DFT results

| Formula | Space group | Case | Functional | Remark | Result |
|---|---|---|---|---|---|
| monoclinic hafnia | - | C_O defect, global-minimum configuration found for each charge state | HSE | not checked against measurements | defect relaxation volume in charge state -2 at E_F = E_VBM 7.8 Å³; Ω_rel for q = -2 with E_F at the conduction-band minimum 7.6 Å³; dΔE_f/dε for (001) in-plane biaxial strain (positive in tension), q = -2, ε_F = 0 at the VBM -164 meV/%; strain sensitivity of the charged-state formation energy at the VBM, q = -2, uniaxial tensile stress along [100], signed per unit tensile strain -128 meV/% |
| A-lanthana | - | C_O defect, global-minimum configuration found for each charge state | DD-r2SCAN | not checked against measurements | defect relaxation volume in charge state -2 at E_F = E_VBM 12.6 Å³; Ω_rel for q = -2 with E_F at the conduction-band minimum 11.7 Å³; dΔE_f/dε for (001) in-plane biaxial strain (positive in tension), q = -2, ε_F = 0 at the VBM -89 meV/%; strain sensitivity of the charged-state formation energy at the VBM, q = -2, uniaxial tensile stress along [100], signed per unit tensile strain -17 meV/% |
| cubic Y2O3 | Ia-3 | interstitial F, in the lowest form on its migration path | r²SCAN | a rival form or path lies close; not checked against measurements | defect relaxation volume in charge state -1 at E_F = E_VBM 5.9 Å³; Ω_rel for q = -1 with E_F at the conduction-band minimum 1.5 Å³ |
| Nb | Im-3m | Mn on Nb's site next to a vacancy of Nb, in the lowest form on its migration path | r²SCAN | the same calculation in PBEsol missed its lab check | relaxation volume -11.9 Å³ |
| 3C-SiC | F-43m | interstitial P, in the lowest form on its migration path | HSE | a rival form or path lies close; not checked against measurements | defect relaxation volume in charge state +1 at E_F = E_VBM 24.5 Å³; Ω_rel for q = +1 with E_F at the conduction-band minimum 24.1 Å³ |
| wurtzite aluminum nitride | P6₃mc | Y_Al defect, global-minimum configuration found for each charge state | HSE | not checked against measurements | relaxation volume in charge state 0 12.5 Å³; slope of the defect formation energy versus biaxial strain in the (001) plane (tensile positive) for charge state 0 -293 meV/%; strain coefficient of the formation energy for uniaxial stress along [100], tension positive, charge state q = 0 -104 meV/% |
| hcp ruthenium metal | P6₃/mmc | Zn_Ru–V_Ru pair, in the energetically most favorable arrangement on its migration route | GGA-PBEsol | a rival form or path lies close; this method missed its lab check | relaxation volume -3.7 Å³ |
| Si2N2O | Cmc21 | interstitial Ge, in the lowest form on its migration path | r²SCAN | not checked against measurements | defect relaxation volume in charge state +2 at E_F = E_VBM -0.6 Å³; Ω_rel for q = +2 with E_F at the conduction-band minimum 20.7 Å³ |
| Al₂Ca | Fd3̄m | V_Al defect | r²SCAN | - | point-defect relaxation volume from a 96-site supercell calculation -0.4 Å³ |
| α-quartz silicon dioxide | P3₂21 | Znᵢ defect, in the energetically most favorable arrangement on its migration route | HSE | not checked against measurements | defect relaxation volume in charge state +2 at E_F = E_VBM 3.7 Å³; Ω_rel for q = +2 with E_F at the conduction-band minimum 37.4 Å³ |
| Zr4Al3 | P6/mmm | Al on Zr's site, the 2e Zr site | r²SCAN | - | point-defect relaxation volume from a 189-site supercell calculation -6.1 Å³; nearest defect atom–Zr distance 2.63 Å; Bader charge on the Al point-defect atom -0.34 e |
| cubic tantalum monocarbide | - | Sn_Ta defect | GGA-PBEsol | not checked against measurements | relaxation volume 4.2 Å³; slope of the defect formation energy versus biaxial strain in the (001) plane (tensile positive) -150 meV/%; formation energy change per unit tensile strain under [100] uniaxial stress -65 meV/% |
| Ni | Fm-3m | C migration by the interstitial mechanism, ferromagnetic, at the highest saddle for diffusion in three dimensions, C next to 4 Ni | RPBE | rough, from a coarse k-mesh | relaxation volume 10.4 Å³ |
| Al₃Zr (zirconium trialuminide) | I4/mmm | Ni_Al defect, Al sublattice 4d, Strukturbericht D0_23 | r²SCAN | - | point-defect relaxation volume from a 200-site supercell calculation -4.8 Å³; nearest defect atom–Al distance 2.73 Å; Bader charge on the Ni point-defect atom -1.12 e |
| beta-silicon nitride | P6₃/m | Hᵢ defect, in the energetically most favorable arrangement on its migration route | HSE | not checked against measurements | defect relaxation volume in charge state +1 at E_F = E_VBM 2.0 Å³; Ω_rel for q = +1 with E_F at the conduction-band minimum 4.3 Å³ |
| zinc blende gallium(III) phosphide | - | O_P–Si_Ga pair, global-minimum configuration found for each charge state | HSE | the pair may not be bound; not checked against measurements | defect relaxation volume in charge state +2 at E_F = E_VBM -2.4 Å³; Ω_rel for q = +2 with E_F at the conduction-band minimum -8.7 Å³; min. slope of formation energy vs. (001) biaxial tensile strain across orientational variants of the defect, q = +2, E_F = VBM -16 meV/%; biaxial strain coefficient of the defect formation energy ((001) plane, tensile positive), highest value over all orientations, charge state +2, Fermi energy at the valence-band edge 77 meV/%; strain derivative of the defect formation energy for uniaxial stress along [110] (tensile strain positive), charge state +2, E_F at the VBM, minimum over defect orientations -20 meV/%; maximum strain derivative of the defect formation energy over orientations, uniaxial tension along [110], charge state +2, Fermi level at the VBM 86 meV/% |
| CuAu-I ordered InGaAs2 | P-4m2 | Si on Ga's site, an ordered alloy, in its lowest form at each charge | DD-r2SCAN | not checked against measurements | defect relaxation volume in charge state +1 at E_F = E_VBM -2.0 Å³; Ω_rel for q = +1 with E_F at the conduction-band minimum 13.9 Å³; dΔE_f/dε for (001) in-plane biaxial strain (positive in tension), q = +1, ε_F = 0 at the VBM -19 meV/%; dE_f/dε under uniaxial stress ∥ [100] (tetragonal setting, tensile ε > 0, charge state +1, E_F = E_VBM) -10 meV/% |
| wurtzite ZnO | P63mc | interstitial O, in its lowest form at each charge | HSEsol | not checked against measurements | relaxation volume in charge state 0 10.6 Å³; slope of the defect formation energy versus biaxial strain in the (001) plane (tensile positive) for charge state 0 -125 meV/%; rate of change of the formation energy with uniaxial-stress tensile strain along [100], q = 0, lowest value over orientations -46 meV/%; rate of change of the formation energy with uniaxial-stress tensile strain along [100], q = 0, highest value over orientations -12 meV/% |
| hexagonal gallium(III) nitride | - | Ptᵢ defect, global-minimum configuration found for each charge state | DD-r2SCAN | not checked against measurements | defect relaxation volume in charge state +1 at E_F = E_VBM 22.2 Å³; Ω_rel for q = +1 with E_F at the conduction-band minimum 28.2 Å³; dΔE_f/dε for (001) in-plane biaxial strain (positive in tension), q = +1, ε_F = 0 at the VBM -471 meV/%; strain derivative of the defect formation energy for uniaxial stress along [100] (tensile strain positive), charge state +1, E_F at the VBM, minimum over defect orientations -182 meV/%; maximum strain derivative of the defect formation energy over orientations, uniaxial tension along [100], charge state +1, Fermi level at the VBM -133 meV/% |
| HfSiO4 | I41/amd | B on Si's site next to interstitial H, in its lowest form at each charge | DD-r2SCAN | not checked against measurements | relaxation volume in charge state 0 -2.4 Å³; slope of the defect formation energy versus biaxial strain in the (001) plane (tensile positive) for charge state 0 6 meV/%; rate of change of the formation energy with uniaxial-stress tensile strain along [100], q = 0, lowest value over orientations -38 meV/%; rate of change of the formation energy with uniaxial-stress tensile strain along [100], q = 0, highest value over orientations 44 meV/% |
| zinc blende Si₀.₅Ge₀.₅ | F4̄3m | B_Ge–P_Si pair, ordered alloy, lowest-energy configuration for each charge state | r²SCAN | not checked against measurements | relaxation volume in charge state 0 -23.2 Å³; slope of the defect formation energy versus biaxial strain in the (001) plane (tensile positive) for charge state 0 159 meV/%; strain coefficient of the formation energy for uniaxial stress along [110], tension positive, charge state q = 0 77 meV/% |
| bromellite (beryllia) | - | V_O defect, global-minimum configuration found for each charge state | DD-r2SCAN | not checked against measurements | defect relaxation volume in charge state +1 at E_F = E_VBM 1.6 Å³; Ω_rel for q = +1 with E_F at the conduction-band minimum 9.8 Å³; dΔE_f/dε for (001) in-plane biaxial strain (positive in tension), q = +1, ε_F = 0 at the VBM 12 meV/%; strain sensitivity of the charged-state formation energy at the VBM, q = +1, uniaxial tensile stress along [100], signed per unit tensile strain 4 meV/% |
| alpha-quartz germania | - | F_O–Hᵢ pair, global-minimum configuration found for each charge state | DD-r2SCAN | the pair may not be bound; not checked against measurements | defect relaxation volume in charge state +2 at E_F = E_VBM -4.4 Å³; Ω_rel for q = +2 with E_F at the conduction-band minimum 10.7 Å³; dΔE_f/dε for (001) in-plane biaxial strain (positive in tension), q = +2, ε_F = 0 at the VBM 26 meV/%; strain derivative of the defect formation energy for uniaxial stress along [100] (tensile strain positive), charge state +2, E_F at the VBM, minimum over defect orientations -28 meV/%; maximum strain derivative of the defect formation energy over orientations, uniaxial tension along [100], charge state +2, Fermi level at the VBM 42 meV/% |
| diamond cubic silicon | - | V_Si–V_Si pair, global-minimum configuration found for each charge state | DD-r2SCAN | the spin is unsure | defect relaxation volume in charge state -1 at E_F = E_VBM -25.2 Å³; Ω_rel for q = -1 with E_F at the conduction-band minimum -22.5 Å³; min. slope of formation energy vs. (001) biaxial tensile strain across orientational variants of the defect, q = -1, E_F = VBM 150 meV/%; biaxial strain coefficient of the defect formation energy ((001) plane, tensile positive), highest value over all orientations, charge state -1, Fermi energy at the valence-band edge 291 meV/%; strain derivative of the defect formation energy for uniaxial stress along [110] (tensile strain positive), charge state -1, E_F at the VBM, minimum over defect orientations 36 meV/%; maximum strain derivative of the defect formation energy over orientations, uniaxial tension along [110], charge state -1, Fermi level at the VBM 237 meV/% |